Simulation summary

F-terminated m-HfO2(-111) (18.3 F nm⁻²), intact adsorbed CoCp(CO)2, θ = 0.76 nm⁻² by r²SCAN on r²SCAN+rVV10 geometries (remark: the surface is metastable, as it has a lower form; a bond of the surface opens) => vacuum level (VL) shift due to the adsorbate, referenced to the adsorbate-free surface -0.88 eV
Si(100)-2×1 surface saturated with H–Si–Si–OH dimers, all oriented the same way within a row, reacted SiH2 (turned into H3OSi (with OH from the slab, on Si)), θ = 0.85 nm⁻² by r²SCAN on r²SCAN+rVV10 geometries (remark: the surface is metastable, as it has a lower form; other products may be lower) => vacuum level (VL) shift due to the adsorbate, referenced to the adsorbate-free surface 0.36 eV